DFT results

Task: estimate the r²SCAN with spin–orbit coupling result for barium zirconium borate (BaZr(BO3)2) (space group R-3).
Answer: spin-orbit-induced spin splitting in the valence band 0.00 meV, valence-band spin-splitting coefficient α 0.00 eV Å, conduction-electron spin splitting 0.00 meV and spin-splitting coefficient αCB 0.00 eV Å

Task: estimate the r²SCAN with spin–orbit coupling result for K3ScP2 (space group Ibam).
Answer: spin-orbit-induced spin splitting in the valence band 0.00 meV, valence-band spin-splitting coefficient α 0.00 eV Å, conduction-electron spin splitting 0.00 meV and spin-splitting coefficient αCB 0.00 eV Å

Q: What does r²SCAN with spin–orbit coupling give for Mg3Zr2TiN6 (space group C2/m)?
A: The spin-orbit-induced spin splitting in the valence band is 0.00 meV, the valence-band spin-splitting coefficient α is 0.00 eV Å, the conduction-electron spin splitting is 0.00 meV and the spin-splitting coefficient αCB is 0.00 eV Å.

Task: estimate the r²SCAN with spin–orbit coupling result for C13H16ClN3O2S (space group P-1).
Answer: spin-orbit-induced spin splitting in the valence band 0.00 meV, valence-band spin-splitting coefficient α 0.00 eV Å, conduction-electron spin splitting 0.00 meV and spin-splitting coefficient αCB 0.00 eV Å

Q: What does r²SCAN with spin–orbit coupling give for Ca3CdBr8 (space group R-3m)?
A: The spin-orbit-induced spin splitting in the valence band is 0.00 meV, the valence-band spin-splitting coefficient α is 0.00 eV Å, the conduction-electron spin splitting is 0.00 meV and the spin-splitting coefficient αCB is 0.00 eV Å.

Task: estimate the r²SCAN with spin–orbit coupling result for Pb4MgTi2WO12 (space group I4/mmm).
Answer: spin-orbit-induced spin splitting in the valence band 0.00 meV, valence-band spin-splitting coefficient α 0.00 eV Å, conduction-electron spin splitting 0.00 meV and spin-splitting coefficient αCB 0.00 eV Å

Task: estimate the r²SCAN with spin–orbit coupling result for LiV3O6(TeO3)2 (space group P-1).
Answer: spin-orbit-induced spin splitting in the valence band 0.00 meV, valence-band spin-splitting coefficient α 0.00 eV Å, conduction-electron spin splitting 0.00 meV and spin-splitting coefficient αCB 0.00 eV Å

Q: What does r²SCAN with spin–orbit coupling give for GaH2Br5 (space group P1)?
A: The spin-orbit-induced spin splitting in the valence band is 4 meV, the valence-band spin-splitting coefficient α is 0.09 eV Å, the conduction-electron spin splitting is 0.00 meV and the spin-splitting coefficient αCB is 0.06 eV Å.

Task: estimate the r²SCAN with spin–orbit coupling result for Cs2U3HfO12 (space group R-3m).
Answer: spin-orbit-induced spin splitting in the valence band 0.00 meV, valence-band spin-splitting coefficient α 0.00 eV Å, conduction-electron spin splitting 0.00 meV and spin-splitting coefficient αCB 0.00 eV Å

Q: What does r²SCAN with spin–orbit coupling give for NaH3Se2O6 (space group P21/c)?
A: The spin-orbit-induced spin splitting in the valence band is 0.00 meV, the valence-band spin-splitting coefficient α is 0.00 eV Å, the conduction-electron spin splitting is 0.00 meV and the spin-splitting coefficient αCB is 0.00 eV Å.

Q: What does r²SCAN with spin–orbit coupling give for RbKIn2Cl8 (space group I-4)?
A: The spin-orbit-induced spin splitting in the valence band is 0.00 meV and the conduction-electron spin splitting is 0.00 meV.

Q: What does r²SCAN with spin–orbit coupling give for ZnBrF (space group P2_1/c)?
A: The spin-orbit-induced spin splitting in the valence band is 0.00 meV, the valence-band spin-splitting coefficient α is 0.00 eV Å, the conduction-electron spin splitting is 0.00 meV and the spin-splitting coefficient αCB is 0.00 eV Å.